Simulation summary

crystal, system, theory, remark, segregation energy relative to a substitutional site in bulk HfO2 (negative = favorable segregation) [eV]
Zr substituting for Hf at the (110) twin boundary in monoclinic HfO2, "replacing Hf 3.6 Å from the boundary plane, charge state of 0, 1.15 nm² of boundary per solute", r2SCAN meta-GGA, not checked against measurements, 0.00